DFT results

In dangling bond (backed by two As and two O) with added F near the interface of Al2O3 on In-terminated InAs(001), InAs side, 1.0 Å from interface 1, i.e. the upper (001) face of InAs with cation termination meeting Al2O3
functional: HSE06
remark: one site in one model; the site was built around H, so may be tight; a lower structure may be missing; the passivant also bonds to other atoms; not checked against measurements
reaction energy ΔE of passivation by atom exchange with F2 molecules, for a Fermi level in the middle of the InAs band gap (ΔE < 0 if exothermic): -2.46 eV
reaction energy for defect + HF → passivated defect + 1/2 H2 (negative if exothermic), Fermi level at midgap of InAs: 0.45 eV

an O vacancy with added 2 F near the interface of Al2O3 on cation-terminated In0.5Ga0.5As(001), 0.1 Å into the In0.5Ga0.5As from interface 1, the upper cation-terminated (001) face of In0.5Ga0.5As against Al2O3
functional: HSE06
remark: one site in one model; a nearby site is lower; a lower state of another sort isn't counted; not checked against measurements
reaction energy ΔE of passivation by atom exchange with F2 molecules, for a Fermi level in the middle of the In0.5Ga0.5As band gap (ΔE < 0 if exothermic): -7.42 eV
passivation reaction energy (negative if exothermic) from 2 HF, releasing H2 (Fermi level at mid-gap of In0.5Ga0.5As): -1.61 eV

(V_O + F) near the interface of GaN(0001) with overlying Al2O3, depth 2.7 Å in a-Al2O3 from interface 1 with the Ga face (0001) of GaN
functional: r²SCAN
remark: one site in one model; includes a wider rearrangement of the stack; a lower structure may be missing; not checked against measurements
reaction energy ΔE of passivation by atom exchange with F2 molecules, for a Fermi level in the middle of the GaN band gap (ΔE < 0 if exothermic): -3.52 eV
reaction energy for defect + HF → passivated defect + 1/2 H2 (negative if exothermic), Fermi level at midgap of GaN: -0.71 eV

•N≡Al2Ga dangling bond with an added F, near the interface of Si3N4 on polar-face Al0.25Ga0.75N, 1.0 Å inside Al0.25Ga0.75N from interface 2, Si3N4/Al0.25Ga0.75N on the (000-1) N face
functional: HISS
remark: one site in one model; the site was built around H, so may be tight; a lower structure may be missing; the passivant doesn't stay bonded at the defect; the defect moves or rebonds away from this site; its depth differs with its charge; not checked against measurements
reaction energy ΔE of passivation by atom exchange with F2 molecules, for a Fermi level in the middle of the Al0.25Ga0.75N band gap (ΔE < 0 if exothermic): -2.23 eV
reaction energy for defect + HF → passivated defect + 1/2 H2 (negative if exothermic), Fermi level at midgap of Al0.25Ga0.75N: 0.81 eV

Si₂=N• dangling bond with added F near the polar-face Si3N4/GaN interface, depth 5.4 Å in a-Si3N4 from interface 1 with the Ga face (0001) of GaN
functional: HSE06
remark: one site in one model; the site was built around H, so may be tight; a lower structure may be missing; the passivant doesn't stay bonded at the defect; the defect moves or rebonds away from this site; not checked against measurements
reaction energy ΔE of passivation by atom exchange with F2 molecules, for a Fermi level in the middle of the GaN band gap (ΔE < 0 if exothermic): -2.08 eV
reaction energy for defect + HF → passivated defect + 1/2 H2 (negative if exothermic), Fermi level at midgap of GaN: 0.83 eV

Ga DB (N_3 back-bonds) with added F near the HfO2/GaN(0001) interface, 0.7 Å inside GaN from interface 1, HfO2/GaN on the (0001) Ga face
functional: HSE06
remark: one site in one model; the site was built around H, so may be tight; a lower structure may be missing; the passivant also bonds to other atoms; not checked against measurements
reaction energy ΔE of passivation by atom exchange with F2 molecules, for a Fermi level in the middle of the GaN band gap (ΔE < 0 if exothermic): -3.72 eV
reaction energy for defect + HF → passivated defect + 1/2 H2 (negative if exothermic), Fermi level at midgap of GaN: -0.81 eV

V_O carrying 2 extra F atoms near the amorphous SiO2/orthorhombic HfO2(100) interface, 0.3 Å from interface 1, on the orthorhombic HfO2 side
functional: HSE06
remark: one site in one model; not checked against measurements
passivation energy referenced to molecular F2, negative when exothermic, with E_F at mid-gap of orthorhombic HfO2: -7.29 eV
passivation reaction energy (negative if exothermic) from 2 HF, releasing H2 (Fermi level at mid-gap of orthorhombic HfO2): -1.48 eV

C dangling bond (backed by three Si, a C adatom over a second-layer C) with added F near the interface of nitrided SiO2 on the polar faces of 4H-SiC, nitrided a-SiO2 on 4H-SiC(0001), Si face, interface 1, 0.4 Å into the SiO2
functional: r²SCAN
remark: one site in one model; the site was built around H, so may be tight; a lower structure may be missing; not checked against measurements
passivation reaction energy referenced to F2 molecules, with the Fermi level at midgap of 4H-SiC (negative = exothermic): -3.40 eV
reaction energy for defect + HF → passivated defect + 1/2 H2 (negative if exothermic), Fermi level at midgap of 4H-SiC: -0.58 eV

O vacancy with added 2 F near the interface of SiO2 on Si0.75Ge0.25(001) strained to Si, depth in a-SiO2 = 0.4 Å, relative to interface 1
functional: HISS
remark: one site in one model; not checked against measurements
reaction energy ΔE of passivation by atom exchange with F2 molecules, for a Fermi level in the middle of the Si0.75Ge0.25 band gap (ΔE < 0 if exothermic): -8.88 eV
passivation reaction energy (negative if exothermic) from 2 HF, releasing H2 (Fermi level at mid-gap of Si0.75Ge0.25): -2.80 eV

oxygen vacancy with 2 added fluorine atoms near the interface of Al2O3 on As-terminated GaAs(001), a-Al2O3 region, 1.8 Å from interface 1 (top face of As-terminated GaAs(001) facing Al2O3)
functional: r²SCAN
remark: one site in one model; not checked against measurements
reaction energy ΔE of passivation by atom exchange with F2 molecules, for a Fermi level in the middle of the GaAs band gap (ΔE < 0 if exothermic): -10.21 eV
passivation reaction energy (negative if exothermic) from 2 HF, releasing H2 (Fermi level at mid-gap of GaAs): -4.58 eV

V_O carrying 2 extra F atoms near the amorphous Al2O3/single-layer WSe2 interface, depth in a-Al2O3 = 1.7 Å, relative to interface 1
functional: r2SCAN+rVV10
remark: one site in one model; not checked against measurements
passivation reaction energy (negative = exothermic) with F2 molecules as the reservoir, E_F at mid-gap of monolayer WSe2: -10.19 eV
passivation reaction energy (negative if exothermic) from 2 HF, releasing H2 (Fermi level at mid-gap of monolayer WSe2): -4.56 eV

oxygen-vacancy–fluorine complex near the interface of o-Hf0.5Zr0.5O2(100) grown on a-Al2O3, depth in a-Al2O3 = 0.0 Å, relative to interface 1
functional: r²SCAN
remark: one site in one model; a lower structure may be missing; not checked against measurements
passivation energy referenced to molecular F2, negative when exothermic, with E_F at mid-gap of orthorhombic Hf0.5Zr0.5O2: -4.84 eV
passivation reaction energy (negative if exothermic) from HF, releasing 1/2 H2 (Fermi level at mid-gap of orthorhombic Hf0.5Zr0.5O2): -2.02 eV

complex of one oxygen vacancy and 2 fluorine atoms near the a-La2O3/a-HfO2 interface, depth in a-HfO2 = 0.5 Å, relative to interface 1
functional: r²SCAN
remark: one site in one model; a lower structure may be missing; includes a wider rearrangement of the stack; not checked against measurements
defect passivation energy, F2 molecule reference, mid-gap Fermi level of amorphous La2O3 (negative = energy released): -9.96 eV
passivation reaction energy using 2 HF as the source and giving off H2 (negative for exothermic), with E_F at mid-gap of amorphous La2O3: -4.33 eV

a Si dangling bond (backed by two Si and one O) with added F near the interface of Al-doped HfO2/SiO2 on Si(001), 0.5 Å into the Si from interface 4, the lower (001) face of Si against SiO2
functional: r²SCAN
remark: one site in one model; the site was built around H, so may be tight; a lower structure may be missing; not checked against measurements
passivation energy relative to F2 molecules (negative if exothermic) with the Fermi level at Si midgap: -5.50 eV
ΔE_rxn for passivation (HF in, 1/2 H2 out, E_F at Si midgap, neg. = exothermic): -2.68 eV